{"formula": "Cu3Ti-type Cu3Sn", "case": "a < b setting", "xc": "RPBE", "remark": "not checked against measurements", "product ρλ of resistivity and mean free path (constant mean free path, along a) [×10⁻¹⁶ Ω m²]": 10.0, "product ρλ of resistivity and mean free path (constant mean free path, along b) [×10⁻¹⁶ Ω m²]": 10.3, "product ρλ of resistivity and mean free path (constant mean free path, along c) [×10⁻¹⁶ Ω m²]": 11.0, "product ρλ of resistivity and mean free path (constant mean free path, averaged over directions) [×10⁻¹⁶ Ω m²]": 10.4}
{"formula": "F(ads) on Rh(211)", "xc": "optB88-vdW//rev-vdW-DF2", "remark": "the same calculation in rev-vdW-DF2 missed its lab check", "adsorption energy (negative if bound) [eV]": -4.28, "formation energy (against HF(g) and H2(g)) [eV]": -0.49}
{"formula": "initially bare wurtzite ZnO(10-10), after adsorbing 1.5 HF per nm²", "case": "1.34 nm² cell", "xc": "r²SCAN+rVV10", "number of broken back bonds in the cell": 0.0}
{"formula": "hydrogenated amorphous silicon carbonitride (a-SiCN:H, 21 at.% H, Si46N32C26H28 cell)", "case": "reaction Si-C + HF → Si-F + H-C of one molecule with one Si-C bond, at a representative 1.88 Å Si–C bond, with the attacked Si coordinated by 4 C, and the leaving C by 1 H and 3 Si at 92°, 113° and 137° to that bond", "xc": "PBE0-D3(BJ) on r²SCAN+rVV10 geometries", "remark": "barely checked against measurements; the glass is a bond-switching model; this glass's gap and easiest reactions may be those of defects; probably about 0.2 eV too low, to judge by coupled cluster on molecules; the highest of 2 saddles", "transition-state energy (relative to the free gas and the empty glass) [eV]": 0.98, "activation barrier (from the molecule's lowest state beside the bond) [eV]": 1.02}
{"formula": "amorphous 2:1:1 indium-gallium-zinc oxide", "case": "O atom (bonded to 3 In and 1 Ga at 1.84 to 2.53 Å), quenched sample no. 6, free of defects", "xc": "r2SCAN", "remark": "such values missed their lab check; a learned potential made the glass", "quadrupole coupling C_Q of ¹⁷O [MHz]": 3.51, "field-gradient asymmetry η": 0.29}
{"formula": "amorphous InGaZnO4", "case": "O atom (neighbours Ga at 1.84 Å (which has 4 O), Ga at 1.86 Å (5 O), In at 2.16 Å (5 O); 2.59 Å from the defect) at interstitial H (charge -1; as H on metal; nearest metals Zn at 1.7 Å, In at 1.9 Å, Zn at 2.7 Å, In at 2.9 Å and Ga at 3.3 Å)", "xc": "LAK on r²SCAN geometries", "remark": "such values missed their lab check; a learned potential made the glass; usually not the lowest form at this charge; includes a lasting rearrangement of the glass", "quadrupole coupling C_Q of ¹⁷O [MHz]": 4.18, "field-gradient asymmetry η": 0.29}
{"formula": "adsorbate-free Cu(111) against model SiOCH (methylated a-SiO2, 2.8 Si-bound CH3 and 1.4 OH per square nanometre)", "case": "initial uptake of RuO4 after the inhibitor 3-hexyne (100 Pa; a full layer wherever it stays), at 10 Pa precursor", "xc": "transition-state theory on rev-vdW-DF2//r²SCAN+rVV10 (no better than guessing on published processes)", "remark": "this method missed its lab check on sticking probabilities; first steps on ideal surfaces, not a film's selectivity; one patch of a glass that a learned potential made; the slab may have a lower form; this approach missed its lab check on selectivity; uptake on Cu(111) may be too high; uptake on SiOCH may be too low", "log10 of the uptake rate on Cu(111) over that on SiOCH (150 °C)": 13.8, "log10 of the uptake rate on Cu(111) over that on SiOCH (250 °C)": 11.9, "log10 of the uptake rate on Cu(111) over that on SiOCH (350 °C)": 10.6}
{"formula": "HfO2/SiO2 on Si(110)", "case": "Si dangling bond (backed by three Si, a centre of the Pb family) near the interface, 0.7 Å into the Si from interface 1, the upper (110) face of Si against SiO2, total charge 0, reaction: Si• + H2 → Si-H + H", "xc": "r2SCAN", "remark": "one path at one site in one model; the end was held apart, and is no minimum; the same calculation in HSE06 missed its lab check", "reaction energy (final less initial state) [eV]": 1.04}
{"formula": "P solute at the Σ9 (114)[1-10] STGB in bcc Mo", "case": "substitutional (Mo replaced), solute loading 2.37 atoms per nm²", "xc": "PBEsol + Landauer transport", "remark": "the same calculation in r2SCAN missed its lab check on pure metals' clean boundaries; the functionals differ widely on the added resistance; may not be converged", "specific resistance added to the clean boundary's [fΩ m²]": -0.005, "specific resistance [fΩ m²]": 0.834, "mean electron reflection probability [%]": 51.4, "Landauer conductance per area [×10¹⁵ S/m²]": 0.6161}
{"formula": "adsorbed H2Se on amorphous HfO2 at an OH coverage of 6.7 groups per nm²", "case": "not dissociated, surface concentration 0.84E14 cm-2", "xc": "r²SCAN+rVV10", "remark": "not checked against measurements; one small patch, and a learned potential made the glass", "adsorption energy (negative if bound) [eV]": -0.63}
{"formula": "short-circuited SrMoO3(001)/wurtzite Al0.67Sc0.33N(0001)/SrMoO3(001) capacitor with MoO2-terminated electrodes", "case": "8 cation planes thick, ordered alloy with zigzag chains of the rarer cation, cubic perovskite SrMoO3 strained to fit the film, single domain, polarity named as it started, at the interface that the polarization points away from", "xc": "r²SCAN+rVV10", "remark": "not checked against measurements; the film didn't stay uniform, so its phase and any polarization are only the starting ones; an electrode reconstructed; an interface reacted", "areal density of contacts from the film's Sc to the electrode's Mo [per nm²]": 8.4, "shortest length of contacts from the film's Sc to the electrode's Mo [Å]": 2.95, "mean length of contacts from the film's Sc to the electrode's Mo [Å]": 3.38, "areal density of contacts from the film's Al to the electrode's Mo [per nm²]": 7.2, "shortest length of contacts from the film's Al to the electrode's Mo [Å]": 2.96, "mean length of contacts from the film's Al to the electrode's Mo [Å]": 3.15}
{"formula": "amorphous SiO2 film on a β-Ga2O3(010) substrate", "case": "O atom (bonded to 2 Si at 1.61 Å with an angle of 127°; 6.2 Å into the amorphous SiO2 from the interface) in a stack", "xc": "PBEsol ΔSCF on HSE06 geometries", "remark": "atoms' shifts narrowly missed their lab check; one small model of the interface; includes this model's interface dipole", "core-level O 1s binding-energy shift (relative to the mean line inside the β-Ga2O3) [eV]": 0.76, "initial-state part of the O 1s shift (relative to the mean line inside the β-Ga2O3) [eV]": -0.78, "final-state (screening) part of the O 1s shift (relative to the mean line inside the β-Ga2O3) [eV]": 1.54}
{"formula": "CH on S's site in free-standing monolayer 1T-HfS2", "xc": "r²SCAN+rVV10", "remark": "one charge is never the lowest in HSE06 (negative U); such values missed their lab check", "transition level above valence band (+1/0) [eV]": 0.56, "transition level below conduction band (+1/0) [eV]": 1.06, "transition level relative to the vacuum level (+1/0) [eV]": -6.15}
{"formula": "Cl-substituted In2O3 (Ia-3, 2.08% of O atoms replaced, dopant density 9.5×10²⁰ cm⁻³)", "case": "periodic charge-neutral doping, pristine r2SCAN lattice constants, SOC not included", "xc": "r2SCAN", "remark": "not checked against measurements", "Fermi level above the conduction band edge (undoped host with as many electrons in jellium) [eV]": 1.212}
{"formula": "amorphous SiO2 with 4.1 OH per nm²", "case": "bis(ethylcyclopentadienyl)ruthenium adsorbed on a full inhibitor layer of methanesulfonic acid (bound by MeSO3H + OH* → CH3SO3* + H2O; 3.4 per nm²), 1.45 nm² cell, gas at 10 Pa", "xc": "transition-state theory on r²SCAN+rVV10", "remark": "not checked against measurements; one patch of a glass that a learned potential made; the slab has a lower form; with estimated vibrations", "log10 of the equilibrium fractional coverage by the intact molecule, ignoring reactions (250 °C)": -7.7}
{"formula": "gas-phase reaction AlH2(OEt) → AlH + EtOH", "xc": "transition-state theory on CCSD(T)//PBE0-D3(BJ)", "remark": "not checked against measurements", "log10 of the high-pressure rate constant in s⁻¹ (200 °C)": -19.6, "log10 of the high-pressure rate constant in s⁻¹ (300 °C)": -13.8, "log10 of the high-pressure rate constant in s⁻¹ (400 °C)": -9.8}
{"formula": "C", "sg": "Fd-3m", "case": "pair made of substitutional As and substitutional N, charge state 0, Cs symmetry", "xc": "RPBE at r²SCAN's lattice", "remark": "further local modes may be missing", "mean distance from N to 2 C neighbours (for the defect's N) [Å]": 1.377}
{"formula": "gas-phase oxidative addition MoCp(CO)(NO) + H2O → MoHCp(OH)(CO)(NO)", "xc": "PW6B95-D3(BJ)//ωB97X-D3(BJ) (ωB97X-V for some structures)", "remark": "the same calculation in ωB97M-V missed its lab check on activation energies", "activation enthalpy at 298 K (from separated reactants, singlet path) [kJ/mol]": 6.2}
{"formula": "•Si≡Si3 defect near the SiO2/Si(001) interface in model 3", "case": "0.8 Å into the Si from interface 2, total charge +1, reaction: Si-H + H in a bond of the channel → bare Si + H2", "xc": "r2SCAN", "remark": "one path at one site in one model; the H2 is bound to the site; the same calculation in HSE06 missed its lab check", "reverse barrier [eV]": 0.32}
{"formula": "gaseous Be(OH)", "case": "name: hydroxoberyllium", "xc": "ωB97X-D3(BJ)", "Be-O distance [Å]": 1.412}
{"formula": "gaseous SbCl3(PH3)⁻", "case": "doublet, in loosely held pieces, anion of: trichloro(phosphine)antimony", "xc": "ωB97X-D3(BJ)", "shortest Sb-Cl distance [Å]": 2.371, "Sb-P distance [Å]": 4.149}
{"formula": "Au_W in free-standing monolayer 2H-WSe2", "xc": "dielectric-dependent range-separated hybrid r²SCAN", "remark": "a charge is only barely stable", "most stable charge with Fermi level in mid gap [e]": 0.00, "highest stable charge [e]": 1, "lowest stable charge [e]": -2}
{"formula": "GeAsSe", "sg": "Pnna", "case": "Co interstitial", "xc": "r²SCAN+rVV10 with HSE06 band edges", "remark": "a lower state may be missing; less sure for a partly filled d or f shell", "transition level above valence band (+2/+1) [eV]": 0.57, "transition level below conduction band (+2/+1) [eV]": 1.70}
{"formula": "a-Al2O3 with an OH site density of 7.2 sites/nm²", "case": "tricarbonyl(trimethylenemethane)ruthenium adsorbed on a full inhibitor layer of acetylacetone (enol) (bound by Hacac + OH* → C5H7O2* + H2O; 3.6 per nm²), surface cell area 1.11 nm², p = 10 Pa", "xc": "transition-state theory on r²SCAN+rVV10", "remark": "not checked against measurements; one patch of a glass that a learned potential made; the slab has a lower form; with estimated vibrations", "log10 of the equilibrium fractional coverage by the intact molecule, ignoring reactions (250 °C)": -8.9}